Computed values

compound & symmetry & method & result \\
\hline
SnTeSe & Pnma, no. 62 & r2SCAN+rVV10 & absorptive part of the interband relative permittivity at 3 eV 15; absorptive part of the interband relative permittivity at 5 eV 7.0 \\
TiTaGaN & P-6m2, no. 187 & r2SCAN & absorptive part of the interband relative permittivity at 3 eV 15; absorptive part of the interband relative permittivity at 5 eV 10 \\
HfNi4Ir & F-43m, no. 216 & r2SCAN & absorptive part of the interband relative permittivity at 3 eV 11; absorptive part of the interband relative permittivity at 5 eV 7.7 \\
Ta5GaAlSn & Fmmm & r2SCAN & absorptive part of the interband relative permittivity at 0.5 eV 68; absorptive part of the interband relative permittivity at 0.75 eV 35; absorptive part of the interband relative permittivity at 1 eV 28; absorptive part of the interband relative permittivity at 1.25 eV 28; absorptive part of the interband relative permittivity at 1.5 eV 25; absorptive part of the interband relative permittivity at 2 eV 22 \\
YHf3Al8 & R3m & r2SCAN & absorptive part of the interband relative permittivity at 0.5 eV 49; absorptive part of the interband relative permittivity at 0.75 eV 41; absorptive part of the interband relative permittivity at 1 eV 35; absorptive part of the interband relative permittivity at 1.25 eV 32; absorptive part of the interband relative permittivity at 1.5 eV 35; absorptive part of the interband relative permittivity at 2 eV 34 \\
BaRhZn2Ga & P4/mmm & r2SCAN & absorptive part of the interband relative permittivity at 0.5 eV 4.6; absorptive part of the interband relative permittivity at 0.75 eV 6.3; absorptive part of the interband relative permittivity at 1 eV 8.4; absorptive part of the interband relative permittivity at 1.25 eV 8.3; absorptive part of the interband relative permittivity at 1.5 eV 6.6; absorptive part of the interband relative permittivity at 2 eV 13 \\
Ni2CuSn & Pmmn, no. 59 & r2SCAN & absorptive part of the interband relative permittivity at 0.5 eV 33; absorptive part of the interband relative permittivity at 0.75 eV 13; absorptive part of the interband relative permittivity at 1 eV 13; absorptive part of the interband relative permittivity at 1.25 eV 15; absorptive part of the interband relative permittivity at 1.5 eV 14; absorptive part of the interband relative permittivity at 2 eV 13 \\
Sr4Se3 & R-3m, no. 166 & r2SCAN+rVV10 & absorptive part of the interband relative permittivity at 0.5 eV 20; absorptive part of the interband relative permittivity at 0.75 eV 6.3; absorptive part of the interband relative permittivity at 1 eV 2.7; absorptive part of the interband relative permittivity at 1.25 eV 2.0; absorptive part of the interband relative permittivity at 1.5 eV 1.7; absorptive part of the interband relative permittivity at 2 eV 2.0 \\
Sc3Au2Zn2 & Cmmm, no. 65 & r2SCAN & absorptive part of the interband relative permittivity at 3 eV 7.2; absorptive part of the interband relative permittivity at 5 eV 11 \\
V2B & Fddd, no. 70 & r2SCAN & absorptive part of the interband relative permittivity at 0.5 eV 63; absorptive part of the interband relative permittivity at 0.75 eV 48; absorptive part of the interband relative permittivity at 1 eV 37; absorptive part of the interband relative permittivity at 1.25 eV 32; absorptive part of the interband relative permittivity at 1.5 eV 31; absorptive part of the interband relative permittivity at 2 eV 30 \\
VRu2Zn & Fm-3m, no. 225 & r2SCAN & absorptive part of the interband relative permittivity at 0.5 eV 32; absorptive part of the interband relative permittivity at 0.75 eV 5.8; absorptive part of the interband relative permittivity at 1 eV 7.0; absorptive part of the interband relative permittivity at 1.25 eV 15; absorptive part of the interband relative permittivity at 1.5 eV 32; absorptive part of the interband relative permittivity at 2 eV 58 \\
NiCuIn3 & Imma, no. 74 & r2SCAN & absorptive part of the interband relative permittivity at 3 eV 17; absorptive part of the interband relative permittivity at 5 eV 6.2 \\
Y2RhIrGa & Imm2, no. 44 & r2SCAN & absorptive part of the interband relative permittivity at 3 eV 17; absorptive part of the interband relative permittivity at 5 eV 7.3 \\
HfCu4Al8 & I4/mmm, no. 139 & r2SCAN & absorptive part of the interband relative permittivity at 0.5 eV 105; absorptive part of the interband relative permittivity at 0.75 eV 82; absorptive part of the interband relative permittivity at 1 eV 59; absorptive part of the interband relative permittivity at 1.25 eV 50; absorptive part of the interband relative permittivity at 1.5 eV 39; absorptive part of the interband relative permittivity at 2 eV 29 \\
ScZrCS & P-6m2, no. 187 & r2SCAN & absorptive part of the interband relative permittivity at 0.5 eV 0.05; absorptive part of the interband relative permittivity at 0.75 eV 0.03; absorptive part of the interband relative permittivity at 1 eV 1.3; absorptive part of the interband relative permittivity at 1.25 eV 6.2; absorptive part of the interband relative permittivity at 1.5 eV 9.8; absorptive part of the interband relative permittivity at 2 eV 9.5 \\
Ta5Sb4 & I4/m, no. 87 & r2SCAN & absorptive part of the interband relative permittivity at 3 eV 13; absorptive part of the interband relative permittivity at 5 eV 11 \\
BaPtGe & Pnma & r2SCAN & absorptive part of the interband relative permittivity at 3 eV 6.5; absorptive part of the interband relative permittivity at 5 eV 6.2 \\
RhPt2Cu & P4/mmm, no. 123 & r2SCAN & absorptive part of the interband relative permittivity at 0.5 eV 159; absorptive part of the interband relative permittivity at 0.75 eV 99; absorptive part of the interband relative permittivity at 1 eV 75; absorptive part of the interband relative permittivity at 1.25 eV 43; absorptive part of the interband relative permittivity at 1.5 eV 31; absorptive part of the interband relative permittivity at 2 eV 21 \\
La2Mg4RuAg & Amm2, no. 38 & r2SCAN & absorptive part of the interband relative permittivity at 3 eV 9.4; absorptive part of the interband relative permittivity at 5 eV 4.4 \\
AgZnGa & C2/m, no. 12 & r2SCAN & absorptive part of the interband relative permittivity at 3 eV 11; absorptive part of the interband relative permittivity at 5 eV 3.1 \\
B2 indium monotelluride & - & r2SCAN+rVV10 & absorptive part of the interband relative permittivity at 3 eV 19; absorptive part of the interband relative permittivity at 5 eV 5.8 \\
Mg10AuBi4 & I4/m, no. 87 & r2SCAN+rVV10 & absorptive part of the interband relative permittivity at 0.5 eV 5.4; absorptive part of the interband relative permittivity at 0.75 eV 1.9; absorptive part of the interband relative permittivity at 1 eV 1.7; absorptive part of the interband relative permittivity at 1.25 eV 5.6; absorptive part of the interband relative permittivity at 1.5 eV 15; absorptive part of the interband relative permittivity at 2 eV 20 \\
Mg4GaSn2 & I4/mmm, no. 139 & r2SCAN & absorptive part of the interband relative permittivity at 0.5 eV 134; absorptive part of the interband relative permittivity at 0.75 eV 65; absorptive part of the interband relative permittivity at 1 eV 41; absorptive part of the interband relative permittivity at 1.25 eV 26; absorptive part of the interband relative permittivity at 1.5 eV 28; absorptive part of the interband relative permittivity at 2 eV 31 \\
Ba2PtAu6Bi & C2/m, no. 12 & r2SCAN & absorptive part of the interband relative permittivity at 0.5 eV 56; absorptive part of the interband relative permittivity at 0.75 eV 46; absorptive part of the interband relative permittivity at 1 eV 31; absorptive part of the interband relative permittivity at 1.25 eV 29; absorptive part of the interband relative permittivity at 1.5 eV 25; absorptive part of the interband relative permittivity at 2 eV 16 \\
YNi2GeP & I4mm & r2SCAN & absorptive part of the interband relative permittivity at 0.5 eV 37; absorptive part of the interband relative permittivity at 0.75 eV 32; absorptive part of the interband relative permittivity at 1 eV 21; absorptive part of the interband relative permittivity at 1.25 eV 14; absorptive part of the interband relative permittivity at 1.5 eV 13; absorptive part of the interband relative permittivity at 2 eV 13 \\
La2MgPt3Ge4 & P-4m2, no. 115 & r2SCAN & absorptive part of the interband relative permittivity at 0.5 eV 42; absorptive part of the interband relative permittivity at 0.75 eV 29; absorptive part of the interband relative permittivity at 1 eV 22; absorptive part of the interband relative permittivity at 1.25 eV 16; absorptive part of the interband relative permittivity at 1.5 eV 15; absorptive part of the interband relative permittivity at 2 eV 12 \\
HfNiCuAl & F-43m, no. 216 & r2SCAN & absorptive part of the interband relative permittivity at 0.5 eV 4.5; absorptive part of the interband relative permittivity at 0.75 eV 44; absorptive part of the interband relative permittivity at 1 eV 44; absorptive part of the interband relative permittivity at 1.25 eV 31; absorptive part of the interband relative permittivity at 1.5 eV 24; absorptive part of the interband relative permittivity at 2 eV 12 \\
TiRhPtIn & I-4m2, no. 119 & r2SCAN & absorptive part of the interband relative permittivity at 3 eV 26; absorptive part of the interband relative permittivity at 5 eV 7.8 \\
MnPd7P2 & I4/mmm, no. 139 & r2SCAN & absorptive part of the interband relative permittivity at 0.5 eV 49; absorptive part of the interband relative permittivity at 0.75 eV 29; absorptive part of the interband relative permittivity at 1 eV 26; absorptive part of the interband relative permittivity at 1.25 eV 26; absorptive part of the interband relative permittivity at 1.5 eV 23; absorptive part of the interband relative permittivity at 2 eV 20 \\
CaMg3Zn3 & P6_3/m, no. 176 & r2SCAN & absorptive part of the interband relative permittivity at 3 eV 6.8; absorptive part of the interband relative permittivity at 5 eV 2.2 \\
Sc5Rh6Sn & Immm, no. 71 & r2SCAN & absorptive part of the interband relative permittivity at 0.5 eV 76; absorptive part of the interband relative permittivity at 0.75 eV 56; absorptive part of the interband relative permittivity at 1 eV 41; absorptive part of the interband relative permittivity at 1.25 eV 31; absorptive part of the interband relative permittivity at 1.5 eV 21; absorptive part of the interband relative permittivity at 2 eV 12 \\
LuPdAs & P-62m, no. 189 & r2SCAN & absorptive part of the interband relative permittivity at 3 eV 14; absorptive part of the interband relative permittivity at 5 eV 9.3 \\